{"compound": "Si vacancy with added 4 H near the interface of SiO2 on Si(001) (model 2)", "system": "depth in Si = 2.7 Å, relative to interface 1", "method": "DFT-r2SCAN", "remark": "one site in one model; includes a wider rearrangement of the stack; not checked against measurements", "binding energy (positive if bound) relative to 4 separate atoms of interstitial H 7.0 Å into the Si (Fermi level at the VBM of Si) [eV]": 5.89, "binding energy (positive if bound) relative to 4 separate atoms of interstitial H 7.0 Å into the Si (Fermi level at mid-gap of Si) [eV]": 7.39, "binding energy (positive if bound) relative to 4 separate atoms of interstitial H 7.0 Å into the Si (Fermi level at the CBM of Si) [eV]": 6.81}